With PBE+D3(BJ), we obtain for a sheet of rhombohedral Sb2Se3 (R-3m) (1 layer) an average nearest-neighbor distance ⟨dNN⟩ of 2.832 angstrom, a z_max − z_min of the atomic positions of 6.900 angstrom and a unit cell dimension a of 4.005 angstrom.

With LDA, we obtain for the (100) surface of Si5C (I-4m2) (7.1 Å film, hydrogen-capped) (remark: doubtful: it includes the strain energy of another functional's geometry) an E_surf with the bulk solid and H2 molecules as reference states of -0.418 J m-2.

With HSE06, we obtain for cubic ordered Al0.75In0.25N (P-43m) a calculated maximum gap around the Fermi energy of 3.763 eV and a calculated occupied-unoccupied gap of 3.763 eV.

Calculations on PbMg5S2Se4 (Cm) with r2SCAN yield a volume of 26.7 Å³ per atom.